compound, symmetry, case, functional, remark, result
SnZnPAs, Pmm2, "Al_Zn center, 1 in 8", PBE+D3(BJ), doubtful: it includes the strain energy of another functional's geometry, substitution energy -0.22 eV
AuCu3-type Pd₃Sc, -, "(111) facet, 9.1 Å film", DFT (PBEsol), -, mean distance to the nearest neighbour 2.716 Å; distance between the film's outermost nuclei 6.785 Å; shortest distance between two atoms 2.702 Å
Bi₂O₂BrCl, Imma, "Pb_Bi center (site 2 of 2), 1 in 8", DFT-LDA, "doubtful: the moment doesn't fit the electron count, so bands are partly filled on this k-mesh", net spin moment of the cell 0.792 μB; largest spin moment on one atom 0.139 μB
AlB₃N₄, P3m1, "(112̄0) facet, 6.8 Å film", DFT (PBE), -, mean distance to the nearest neighbour 1.550 Å; distance between the film's outermost nuclei 6.115 Å; shortest distance between two atoms 1.413 Å